With HISS, we obtain for Cd4HgSeTe4 (010) [Cm, no. 8] (9.1 Å thick) a calculated smallest direct gap of 2.250 eV.
With HISS, we obtain for an ultrathin sheet of USb2O6 [C2/m, no. 12] (2-layer) a calculated smallest direct gap of 3.855 eV.